Simulation summary

amorphous ternary oxide containing indium and zinc in a mole ratio of 1 to 5, In atom (neighbours O at 2.08, 2.09, 2.13, 2.14 and 2.18 Å; nearest metal Zn at 2.85 Å; 5.18 Å from the defect) at an O vacancy holding one H (charge 0; as H on metal; the missing O was bonded to 2 In and 1 Zn; nearest metals In at 2.3 Å, Zn at 2.5 Å, Zn at 2.6 Å, In at 2.7 Å and In at 2.8 Å); r2SCAN (remark: not checked against measurements; a learned potential made the glass; the structure isn't a minimum in HSE06; this method's Ga and In couplings were 30 to 70% too small in two measured radicals; the isotropic part lacks core polarization; this form is never the stable one in HSE06); isotropic hyperfine interaction with the indium-115 nucleus: 79.5 MHz; smallest-magnitude principal value of the ¹¹⁵In hyperfine tensor: 75.1 MHz; ¹¹⁵In A-tensor principal value (middle by absolute value): 75.7 MHz; principal value of A(¹¹⁵In) with the largest magnitude: 87.8 MHz
InGaZnO$_{4}$ (amorphous), In atom (neighbours O at 2.10, 2.13, 2.15, 2.23, 2.26 and 2.40 Å; nearest metal Zn at 3.07 Å; 4.02 Å from the defect) at an O vacancy holding one H (charge 0; as H on metal; the missing O was bonded to 1 In, 1 Ga and 1 Zn; nearest metals Ga at 1.6 Å, In at 1.8 Å, Ga at 2.6 Å, Ga at 3.5 Å and Ga at 3.6 Å); LAK on r2SCAN geometries (remark: not checked against measurements; a learned potential made the glass; the structure isn't a minimum in HSE06; the isotropic part lacks core polarization; this form is never the stable one in HSE06); isotropic hyperfine interaction with the indium-115 nucleus: 61.1 MHz; smallest-magnitude principal value of the ¹¹⁵In hyperfine tensor: 58.9 MHz; ¹¹⁵In A-tensor principal value (middle by absolute value): 58.9 MHz; principal value of A(¹¹⁵In) with the largest magnitude: 65.6 MHz
amorphous InGaZnO_x (In/Ga/Zn molar ratio 1/2/1), In atom (neighbours O at 2.09, 2.14, 2.17, 2.21 and 2.27 Å; nearest metal Ga at 2.97 Å; 2.28 Å from the defect) with the most spin in its sphere at an O vacancy (charge +1; the missing O was bonded to 2 In, 1 Ga and 1 Zn; nearest metals Zn at 2.1 Å, In at 2.2 Å, In at 2.3 Å, Ga at 2.5 Å and In at 3.3 Å); LAK on r2SCAN geometries (remark: not checked against measurements; a learned potential made the glass; the isotropic part lacks core polarization; this form is never the stable one in HSE06); isotropic hyperfine interaction with the indium-115 nucleus: 1390 MHz; smallest-magnitude principal value of the ¹¹⁵In hyperfine tensor: 1324 MHz; ¹¹⁵In A-tensor principal value (middle by absolute value): 1329 MHz; principal value of A(¹¹⁵In) with the largest magnitude: 1516 MHz
amorphous ternary oxide containing indium and zinc in a mole ratio of 1 to 2, In atom (neighbours O at 2.10, 2.11, 2.11, 2.12 and 2.20 Å; nearest metal Zn at 3.00 Å; 5.31 Å from the defect) at an O vacancy holding one H (charge 0; as H on metal; the missing O was bonded to 3 Zn; nearest metals Zn at 1.6 Å, Zn at 1.7 Å, Zn at 2.8 Å, Zn at 3.1 Å and In at 3.2 Å); HSE06 on r2SCAN geometries (remark: not checked against measurements; a learned potential made the glass; this method's Ga and In couplings were 30 to 70% too small in two measured radicals; the isotropic part lacks core polarization; this form is never the stable one in HSE06); isotropic hyperfine interaction with the indium-115 nucleus: 42.6 MHz; smallest-magnitude principal value of the ¹¹⁵In hyperfine tensor: 41.5 MHz; ¹¹⁵In A-tensor principal value (middle by absolute value): 42.0 MHz; principal value of A(¹¹⁵In) with the largest magnitude: 44.2 MHz
amorphous InGaZnO_x (In/Ga/Zn molar ratio 10/1/1), In atom (neighbours O at 2.14, 2.16, 2.17, 2.18, 2.18 and 2.39 Å; nearest metal Ga at 3.02 Å; 5.08 Å from the defect) at an O vacancy (charge +1; the missing O was bonded to 3 In; nearest metals In at 1.7 Å, In at 2.2 Å, In at 2.3 Å, In at 3.2 Å and In at 3.6 Å); LAK on r2SCAN geometries (remark: not checked against measurements; a learned potential made the glass; the isotropic part lacks core polarization; this form is never the stable one in HSE06); isotropic hyperfine interaction with the indium-115 nucleus: 44.2 MHz; smallest-magnitude principal value of the ¹¹⁵In hyperfine tensor: 41.8 MHz; ¹¹⁵In A-tensor principal value (middle by absolute value): 42.3 MHz; principal value of A(¹¹⁵In) with the largest magnitude: 48.6 MHz
amorphous InGaZnO_x (In/Ga/Zn molar ratio 2/3/1), In atom (neighbours O at 2.08, 2.11, 2.18, 2.18 and 2.49 Å; nearest metal Ga at 3.20 Å; 5.49 Å from the defect) at an O vacancy (charge +1; the missing O was bonded to 1 In and 2 Ga; nearest metals Ga at 1.8 Å, In at 2.1 Å, Ga at 2.6 Å, Ga at 3.4 Å and Ga at 3.7 Å); r2SCAN (remark: not checked against measurements; a learned potential made the glass; this method's Ga and In couplings were 30 to 70% too small in two measured radicals; the isotropic part lacks core polarization; this form is never the stable one in HSE06); isotropic hyperfine interaction with the indium-115 nucleus: 57.6 MHz; smallest-magnitude principal value of the ¹¹⁵In hyperfine tensor: 56.8 MHz; ¹¹⁵In A-tensor principal value (middle by absolute value): 57.0 MHz; principal value of A(¹¹⁵In) with the largest magnitude: 58.9 MHz
amorphous InGaZnO_x (In/Ga/Zn molar ratio 1/1/2), In atom (neighbours O at 2.07, 2.11 and 2.17 Å; nearest metal Zn at 2.95 Å; 1.64 Å from the defect) with the most spin in its sphere at an O vacancy (charge +1; the missing O was bonded to 1 In, 1 Ga and 2 Zn; nearest metals In at 1.6 Å, Zn at 2.3 Å, Zn at 2.5 Å, Ga at 2.7 Å and Zn at 3.5 Å); LAK on r2SCAN geometries (remark: not checked against measurements; a learned potential made the glass; the isotropic part lacks core polarization; this form is never the stable one in HSE06); isotropic hyperfine interaction with the indium-115 nucleus: 5407 MHz; smallest-magnitude principal value of the ¹¹⁵In hyperfine tensor: 5290 MHz; ¹¹⁵In A-tensor principal value (middle by absolute value): 5293 MHz; principal value of A(¹¹⁵In) with the largest magnitude: 5638 MHz
amorphous ternary oxide containing indium and zinc in a mole ratio of 2 to 1, In atom (neighbours O at 2.10, 2.12, 2.16, 2.18 and 2.41 Å; nearest metal In at 3.27 Å; 3.98 Å from the defect) at an O vacancy (charge +1; the missing O was bonded to 4 In; nearest metals In at 1.7 Å, In at 2.4 Å, In at 2.5 Å, In at 2.8 Å and Zn at 3.6 Å); HSE06 on r2SCAN geometries (remark: not checked against measurements; a learned potential made the glass; it may ionize in a larger cell; this method's Ga and In couplings were 30 to 70% too small in two measured radicals; the isotropic part lacks core polarization; this form is never the stable one in HSE06); isotropic hyperfine interaction with the indium-115 nucleus: 136 MHz; smallest-magnitude principal value of the ¹¹⁵In hyperfine tensor: 130 MHz; ¹¹⁵In A-tensor principal value (middle by absolute value): 131 MHz; principal value of A(¹¹⁵In) with the largest magnitude: 147 MHz